According to r²SCAN, a Mg atom occupying a Hf lattice site next to a Zr atom occupying a Hf lattice site (MgHf–ZrHf) in ferroelectric orthorhombic HfO2 (charge-state-specific ground-state geometry) (remark: not checked against measurements) has a trace of the relaxation volume tensor for q = -2, EF at the VBM of 3.1 Å³, a relaxation volume at charge -2, Fermi level at the bottom of the conduction band of -0.4 Å³, a dE_f/dε_∥ ((001) biaxial strain, tension positive, charge state -2, EF = E_VBM) of -32 meV/% and a formation energy strain slope, uniaxial tension ∥ [100], q = -2, EF − E_VBM = 0 of 25 meV/%. At the HSE06 on r2SCAN geometries level, an O atom (bonded to 2 In and 1 Zn at 1.92 to 2.15 Å) in a-In–Ga–Zn–O with cation ratio In:Ga:Zn = 5:1:6 (sample 5, generated by quenching, no defect introduced) (remark: such values missed their lab check; a learned potential made the glass) shows a ¹⁷O QCC (C_Q) of 5.19 MHz. According to r²SCAN, Mg on Ga's site with added H near the interface of Si3N4 on the polar faces of Al0.25Ga0.75N (cation-polar (0001) Al0.25Ga0.75N/Si3N4 interface #1, site 3.1 Å into Al0.25Ga0.75N) (remark: one site in one model; its depth differs with its charge; this method missed its lab check) has a d(N-H), q = 0 of 1.024 Å, a harmonic N-H bond-stretching frequency, q = 0 of 3378 1/cm, an anharmonic N-H stretch wavenumber, charge state 0 of 3219 1/cm, a harmonic N-D stretch wavenumber at charge state 0 of 2468 1/cm and an anharmonic N-D LVM wavenumber, q = 0 of 2383 1/cm. According to RPBE on r2SCAN+rVV10 geometries, a shorted capacitor of polar (Pca21) ZrO2 (001) between Ti-ended TiN(111) electrodes (8 cation planes thick, rock-salt TiN strained to fit the film, abrupt single-domain model, polarization counted from cubic fluorite, with 1/2 N added for each outermost cation at its top interface, polarized toward the top interface) (remark: the same calculation in HSE06 missed its lab check) has a Schottky barrier for electrons ΦBn (P away from the contact) of 0.81 eV, an electron barrier height for polarization directed toward the interface of 0.44 eV, a p-type SBH (polarization away from the interface) of 3.14 eV and a p-type SBH (polarization into the interface) of 3.51 eV. According to ωB97M-V/SMD//B3LYP-D4, the aqueous cleavage of the Si-Ge bond of Si(OH)3-Ge(GeH3)3 (a cluster model of SiGe) by water (3 further explicit waters, in pure water, associative path) (remark: this method missed its lab check; ωB97M-V's barriers for Ge and SiGe are far above those from measured etch rates) has a gas-phase electronic energy term in the Gibbs free energy barrier ΔG‡ at 25 °C of 19.4 kJ/mol, a continuum solvation contribution to the Gibbs energy of activation at 25 °C of -10.1 kJ/mol, a zero-point component ΔE_ZPE of the Gibbs activation energy at 25 °C of 3.9 kJ/mol, a thermal enthalpy part of the Gibbs energy barrier at 25 °C of -3.0 kJ/mol and an activation entropy term −TΔS‡ at 25 °C of 50.8 kJ/mol. At the HSE06 on r2SCAN+rVV10 geometries level, layered hexagonal (held flat) ZnO with Ca on 25% of the cation sites (clamped to the wurtzite phase's (0001) plane at +1% biaxial strain, one quasi-random Zn36Ca12O48 cell) (remark: this method missed its lab check) shows a calculated band gap (counting any defect levels) of 3.44 eV. At the harmonic transition-state theory on rev-vdW-DF2 level, the reaction Rh(EtCp)(cod)* → Rh(cyclo[CCH2CH2CHCHCH2CH2CH])(EtCp)* + H* on Rh(211) (cod: 1,5-cyclooctadiene) (remark: this method missed its lab check on barriers; an adsorbate's ring lies on the surface, and has nearly left its metal) shows a log10 of the forward rate constant in s⁻¹ at 200 °C of 8.9, a log10 of the forward rate constant in s⁻¹ at 300 °C of 9.6, a log10 of the forward rate constant in s⁻¹ at 400 °C of 10.1 and a base-10 logarithm of the per-site reverse rate constant in s⁻¹ at 300 °C and unit coverages of 4.3. At the rev-vdW-DF2 on r2SCAN+rVV10 geometries level, one N2 molecule in La2Si2O7 in the amorphous state (bottleneck of one cell, d(center–nearest atom) = 1.9 Å in the unperturbed host, guest–host d_min = 2.39 Å for N···O) (remark: not checked against measurements; a learned potential made the glass; bonds of the glass change; what the saddle joins is unconfirmed; a lower path may be missing; the top is approximate, as no saddle converged) shows a permeation energy barrier ΔE_perm (top of the easiest pathway through the glass, with the free gas as zero) of 2.22 eV and a diffusion energy barrier ΔE_diff (top of the easiest pathway through the glass, with the lowest-energy site as zero) of 1.90 eV.